Computed values

Task: estimate the HSE06 result for Tl5Cl3Br2 (space group C2/m).
Answer: theoretical widest DOS gap near the Fermi level E_F 3.105 eV and theoretical HOMO-LUMO gap 3.105 eV

Task: estimate the LDA result for germanium-site tin (Sn_{Ge}) (site 1 of 2) in monoclinic ScGeSbTe4 (space group No. 8) (25% Sn substitution) (remark: doubtful: the cells may differ in a second way, such as a distortion that only some of them made, so their differences needn't come from the stated change).
Answer: theoretical widest DOS gap near the Fermi level E_F 0.357 eV and theoretical HOMO-LUMO gap 0.357 eV

Task: estimate the RS-DDH result for a neutral vacant cadmium site (Va_{Cd}) (site 3 of 3) in monoclinic Cd3Ga2GeO8 (space group No. 8) (28-atom supercell) (remark: doubtful).
Answer: theoretical widest DOS gap near the Fermi level E_F 1.241 eV

Q: What does HSE06 give for HfGeO4 (space group C2/c)?
A: The theoretical widest DOS gap near the Fermi level E_F is 6.260 eV and the theoretical HOMO-LUMO gap is 6.260 eV.